formula; space group; theory; Drude plasma frequency [eV]; rms band velocity at the Fermi level [×10⁵ m/s]; interconnect figure of merit ρλ [×10⁻¹⁶ Ω m²]; min. plasma freq. [eV]; ħω_p (max) [eV]; product of bulk resistivity and mean free path (ρ_0λ) along the optimal axis [×10⁻¹⁶ Ω m²]
C3Cr2Ge3Ti4; C2/c; DFT (r2SCAN); 1.81; 1.45; 24.9; 1.45; 1.99; 21.2
AlSc6Sn2; P-62m; DFT (r2SCAN); 1.82; 2.44; 37.6; 1.36; 2.51; 19.4